DFT results

Calculations on I6Pb2V in #12 (in the unit cell of VSn2I6) with r2SCAN+rVV10 (remark: without LO-TO splitting) yield a top optical phonon of 190 cm⁻¹.
With HSE06, we obtain for Ti4Zr in I4/m a density of states within about 0.2 eV of the Fermi level of 0.851 states/eV per atom, a shear modulus (Hill average) of 51.06 GPa, a Young's modulus (Hill average) of 132.6 GPa, an elastic constant C11 of 172.3 GPa, an elastic constant C12 of 65.98 GPa and an elastic constant C13 of 90.14 GPa.
Calculations on CN3NbW3 in #38 with PBEsol yield an energy of formation of -0.6 eV per atom.
With PET-OMat-S (machine-learned potential), we obtain for In6PSb5 in Pmm2 a shear modulus (Hill average) of 19.90 GPa, a Young's modulus (Hill average) of 51.11 GPa, a Poisson's ratio (Hill average) of 0.284, a Vickers hardness (empirical estimate) of 3.004 GPa, a longitudinal speed of sound in a polycrystal of 3.529 km/s and a transverse speed of sound in a polycrystal of 1.937 km/s.
With PBEsol, we obtain for chalcostibite CuS2Sb (uniaxially strained by -1.5% along [100]) an energy relative to the unstrained cell of 1.415 meV/atom and a uniaxial stress, positive in tension of -1.517 GPa.
With PBEsol, we obtain for La2ScAg in P4mm (remark: without LO-TO splitting) a top optical phonon of 158 cm⁻¹.
Calculations on CdS2Sn in #156 with HSE06 yield a lowest optical phonon at the zone centre (negative if imaginary) of 44.23 cm⁻¹.
Calculations on AgS4Sn2Y in #10 with LDA (remark: doubtful: the gap is so narrow that the bands may be inverted) yield a mean electron mass of 0.61 electron masses.